Computed values

the gas-phase dissociation AlCl2(OSiMe3) → AlCl2 + OSiMe3 was studied in ωB97M-V//ωB97X-D3(BJ) (remark: not checked against measurements), where its bond dissociation energy D_0 equals 5.74 eV.
Within HSE06 on r2SCAN geometries, an In atom (bonded to 5 O at 2.03 to 2.40 Å) in InGaZnO4 (amorphous, low density, 5.53 g/cm³) (undefected host, quenched structure no. 1) (remark: such values missed their lab check, which had only other elements; a learned potential made the glass; the sign means little, as η is near 1) is found to have a nuclear quadrupole interaction constant C_Q(¹¹⁵In) of 268 MHz.